When an O atom (bonded to 3 In and 1 Zn at 2.09 to 2.38 Å) in amorphous In-Zn oxide (In:Zn = 2:1) (defect-free, quenched sample 7) is calculated with r²SCAN with semicore states (remark: such values missed their lab check; a learned potential made the glass), the ¹⁷O quadrupole coupling constant (C_Q) is 3.82 MHz.